Computed values

Compound & Case & Functional & Remark & ⟨d⟩ of the stretching bonds [Å] \\
\hline
OH-terminated α-cristobalite SiO2(101) with 4.9 single Si-OH groups per nm² & band of the antisymmetric Hf-Cl stretch of Cl bonded to Hf (mixed with the skeletal bend at Hf bonded to two Cl and three O; 2 modes per cell) at the reacting site after the step O-HfCl3* + iPrOH → O-HfCl2(OiPr)* + HCl (earlier: HfCl4 binds at O-H and loses Cl as HCl), 1.6 nm² per periodic cell & DFT (PBEsol) & another conformer than in r2SCAN+rVV10; the product may have lower forms & 2.396 \\